DFT results

compound	space group	method	result
BaNiSi$_{3}$	Cmcm	r2SCAN meta-GGA	mean Bader atomic volume of barium 22.7 Å3; mean Bader atomic volume of nickel 15.7 Å3; mean Bader atomic volume of silicon 18.2 Å3
TaS3	P21/m	r2SCAN+rVV10	mean Bader atomic volume of tantalum 11.4 Å3; mean Bader atomic volume of sulfur 21.2 Å3
ordered Sr$_{2}$In$_{0.5}$Al$_{0.5}$	P$\bar{1}$	r2SCAN meta-GGA	mean Bader atomic volume of strontium 28.6 Å3; mean Bader atomic volume of indium 80.9 Å3; mean Bader atomic volume of aluminum 54.6 Å3
YV6Sn2Ge4	P6/mmm	r2SCAN meta-GGA	mean Bader atomic volume of yttrium 14.6 Å3; mean Bader atomic volume of vanadium 12.0 Å3; mean Bader atomic volume of tin 22.6 Å3; mean Bader atomic volume of germanium 20.1 Å3
NiAuZn$_{6}$	C2/m	r2SCAN meta-GGA	mean Bader atomic volume of nickel 13.4 Å3; mean Bader atomic volume of gold 20.5 Å3; mean Bader atomic volume of zinc 13.1 Å3
BaSn(OH)$_{6}$	P2$_{1}$/c	r2SCAN meta-GGA	mean Bader atomic volume of barium 24.7 Å3; mean Bader atomic volume of tin 10.0 Å3; mean Bader atomic volume of oxygen 16.2 Å3; mean Bader atomic volume of hydrogen 2.2 Å3
KNd(SO$_{4}$)$_{2}$	P$\bar{1}$	r2SCAN meta-GGA	mean Bader atomic volume of potassium 18.2 Å3; mean Bader atomic volume of neodymium 16.4 Å3; mean Bader atomic volume of sulfur 3.4 Å3; mean Bader atomic volume of oxygen 14.7 Å3
KSmS2	R-3m	r2SCAN+rVV10	mean Bader atomic volume of potassium 20.8 Å3; mean Bader atomic volume of samarium 17.9 Å3; mean Bader atomic volume of sulfur 33.9 Å3
Hf$_{2}$WZn	P4/mmm	r2SCAN meta-GGA	mean Bader atomic volume of hafnium 15.2 Å3; mean Bader atomic volume of tungsten 23.4 Å3; mean Bader atomic volume of zinc 19.4 Å3
CuGaAl$_{4}$	C2/m	r2SCAN meta-GGA	mean Bader atomic volume of copper 15.8 Å3; mean Bader atomic volume of gallium 18.4 Å3; mean Bader atomic volume of aluminum 14.2 Å3
CsUO$_{2}$(NO$_{3}$)$_{3}$	R$\bar{3}$c	r2SCAN meta-GGA	mean Bader atomic volume of cesium 36.0 Å3; mean Bader atomic volume of uranium 14.8 Å3; mean Bader atomic volume of nitrogen 6.1 Å3; mean Bader atomic volume of oxygen 16.7 Å3
C$_{10}$H$_{10}$Br$_{6}$N$_{2}$O$_{2}$U	P$\bar{1}$	r2SCAN+rVV10	mean Bader atomic volume of nitrogen 12.5 Å3; mean Bader atomic volume of hydrogen 5.3 Å3; mean Bader atomic volume of uranium 16.9 Å3; mean Bader atomic volume of carbon 10.5 Å3; mean Bader atomic volume of oxygen 17.7 Å3; mean Bader atomic volume of bromine 37.8 Å3